Computed values

Task: estimate the RPBE//r2SCAN+rVV10 result for an inhibitor layer of ethanol (bound by EtOH → C2H5O* + ½ H2) on clean Pt(111) surface (1.67 nm² surface unit cell) (remark: r2SCAN+rVV10 missed its lab check on layers' densities and losses).
Answer: mean reaction energy of the molecules added between 0 and 0.6 per nm² 0.30 eV, mean reaction energy of the molecules added between 0.6 and 1.2 per nm² 0.25 eV, mean reaction energy of the molecules added between 1.2 and 1.8 per nm² 0.22 eV, mean reaction energy of the molecules added between 1.8 and 2.4 per nm² 0.60 eV, mean reaction energy of the molecules added between 2.4 and 3 per nm² 0.41 eV and mean reaction energy of the molecules added between 3 and 3.6 per nm² 0.64 eV

Task: estimate the optB88-vdW//r2SCAN+rVV10 result for an inhibitor layer of isopropanol (bound by iPrOH → C3H7O* + H*, opening a bond of the surface) on NH2/NH-terminated amorphous Si3N4 (4.3 NH2/nm², 4.3 NH/nm²) (1.16 nm² surface unit cell) (remark: r2SCAN+rVV10 missed its lab check on layers' densities and losses; one more molecule would fit; one patch of a glass that a learned potential made; sensitive to the site; the slab has a lower form; this layer may not form).
Answer: mean reaction energy of the molecules added between 0.9 and 1.7 per nm² -1.58 eV and mean reaction energy of the molecules added between 1.7 and 2.6 per nm² -0.88 eV

Q: What does r2SCAN+rVV10 give for an inhibitor layer of bis(dimethylamino)dimethylsilane (bound by SiMe2(NMe2)2 → SiC6H17N2* + ½ H2) on clean Mo(110) surface (1.54 nm² surface unit cell) (remark: this method missed its lab check on layers' densities and losses; the full layer is bonded otherwise than a lone molecule)?
A: The mean reaction energy of the molecules added between 1.3 and 2 per nm² is -0.76 eV.

Task: estimate the optB88-vdW//r2SCAN+rVV10 result for an inhibitor layer of 1,2-ethanedithiol (bound by ethanedithiol + OH* → C2H5S2* + H2O) on amorphous Al2O3 with 7.2 OH per nm² (1.11 nm² cell) (remark: r2SCAN+rVV10 missed its lab check on layers' densities and losses; one patch of a glass that a learned potential made; the slab has a lower form).
Answer: mean reaction energy of the molecules added between 0 and 0.9 per nm² -0.22 eV and mean reaction energy of the molecules added between 0.9 and 1.8 per nm² -0.52 eV

Q: What does rev-vdW-DF2//r2SCAN+rVV10 give for an inhibitor layer of butanoic acid (bound by nPrCOOH + OH* → C4H7O2* + H2O) on amorphous HfO2 with 6.7×10¹⁴ OH/cm² (1.19 nm² surface unit cell) (remark: r2SCAN+rVV10 missed its lab check on layers' densities and losses; one patch of a glass that a learned potential made)?
A: The mean reaction energy of the molecules added between 5 and 5.9 per nm² is 0.57 eV.

Task: estimate the optB88-vdW on rev-vdW-DF2 geometries result for an ordered monolayer of the phosphonic acid C8H19O3P (R-PO(OH)2 → RPO3H* + ½ H2, R = octyl) on bare Cu(100) surface (remark: not checked against measurements; a small difference, which magnifies errors).
Answer: ΔE per added molecule (3.94 → 4.51 molecules/nm², ΔE < 0 favorable) -3.9 eV

Q: What does optB88-vdW on rev-vdW-DF2 geometries give for an ordered monolayer of the phosphonic acid C18H39O3P (R-PO(OH)2 → RPO3H* + H*, R = octadecyl, H* on a surface anion) on adsorbate-free anatase TiO2(101) (remark: not checked against measurements; a small difference, which magnifies errors)?
A: The ΔE per added molecule (2.58 → 3.45 molecules/nm², ΔE < 0 favorable) is -4.1 eV.

Task: estimate the rev-vdW-DF2//r2SCAN+rVV10 result for an inhibitor layer of 3-hexyne (bound by hexyne → C6H9* + ½ H2) on clean W(110) surface (1.48 nm² surface unit cell) (remark: r2SCAN+rVV10 missed its lab check on layers' densities and losses).
Answer: mean reaction energy of the molecules added between 0 and 0.7 per nm² -3.72 eV, mean reaction energy of the molecules added between 0.7 and 1.3 per nm² -3.82 eV, mean reaction energy of the molecules added between 1.3 and 2 per nm² -3.64 eV, mean reaction energy of the molecules added between 2 and 2.7 per nm² -3.67 eV, mean reaction energy of the molecules added between 2.7 and 3.4 per nm² -2.32 eV and mean reaction energy of the molecules added between 3.4 and 4 per nm² -0.08 eV

Q: What does optB88-vdW//r2SCAN+rVV10 give for an inhibitor layer of chlorotrimethylsilane (bound by SiMe3Cl + H* → SiC3H9* + HCl) on amorphous SiO2 with a methylated surface, used as a model of SiOCH, having 2.8 Si-CH3 and 1.4 OH per square nanometer (1.45 nm² surface unit cell) (remark: r2SCAN+rVV10 missed its lab check on layers' densities and losses; another form might fill its gaps; one patch of a glass that a learned potential made; the slab may have a lower form; this layer may not form)?
A: The mean reaction energy of the molecules added between 0 and 0.7 per nm² is -0.44 eV and the mean reaction energy of the molecules added between 0.7 and 1.4 per nm² is 0.81 eV.

Q: What does r2SCAN+rVV10 give for an inhibitor layer of HCOOH (bound by HCOOH → CHO2* + ½ H2) on clean Ru(0001) surface (1.57 nm² surface unit cell) (remark: this method missed its lab check on layers' densities and losses)?
A: The mean reaction energy of the molecules added between 0 and 0.6 per nm² is -1.51 eV, the mean reaction energy of the molecules added between 0.6 and 1.3 per nm² is -1.61 eV, the mean reaction energy of the molecules added between 1.3 and 2.5 per nm² is -1.69 eV, the mean reaction energy of the molecules added between 2.5 and 3.2 per nm² is -1.62 eV, the mean reaction energy of the molecules added between 3.2 and 4.4 per nm² is -1.66 eV and the mean reaction energy of the molecules added between 4.4 and 5.1 per nm² is -1.76 eV.

Task: estimate the optB88-vdW on rev-vdW-DF2 geometries result for an ordered monolayer of the phosphonic acid C18H39O3P (R-PO(OH)2 → RPO3H* + H*, R = octadecyl, H* on a surface anion) on bare rutile SnO2(110) (remark: not checked against measurements; sensitive to the slab's thickness; a small difference, which magnifies errors; at one density or more, not every molecule is bonded to the surface; at one density or more, protons moved, so the layer isn't quite the equation's product; at one density or more, a proton has passed between the heads, so the equation gives their average form).
Answer: ΔE per added molecule (3.11 → 4.66 molecules/nm², ΔE < 0 favorable) -3.5 eV

Q: What does BEEF-vdW on rev-vdW-DF2 geometries give for an ordered monolayer of the amine C18H39N (R-NH2 → RNH2*, R = octadecyl) on adsorbate-free monoclinic WO3(001) surface (remark: not checked against measurements; a small difference, which magnifies errors)?
A: The ΔE per added molecule (1.84 → 3.69 molecules/nm², ΔE < 0 favorable) is -2.3 eV.

Q: What does r2SCAN+rVV10 give for an inhibitor layer of methanethiol (bound by MeSH → CH3S* + ½ H2) on TiN (100), bare (1.78 nm² surface unit cell) (remark: this method missed its lab check on layers' densities and losses; its electronic state is in doubt)?
A: The mean reaction energy of the molecules added between 3.9 and 5 per nm² is -1.18 eV, the mean reaction energy of the molecules added between 5 and 5.6 per nm² is -1.14 eV, the mean reaction energy of the molecules added between 5.6 and 6.2 per nm² is -0.48 eV and the mean reaction energy of the molecules added between 6.2 and 6.7 per nm² is -0.27 eV.

Q: What does BEEF-vdW on rev-vdW-DF2 geometries give for an ordered monolayer of the amine C18H39N (R-NH2 → RNH2*, R = octadecyl) on bare Co(0001) surface (remark: not checked against measurements; a small difference, which magnifies errors)?
A: The ΔE per added molecule (3.81 → 4.76 molecules/nm², ΔE < 0 favorable) is -2.9 eV and the ΔE per added molecule (4.76 → 5.44 molecules/nm², ΔE < 0 favorable) is -1.2 eV.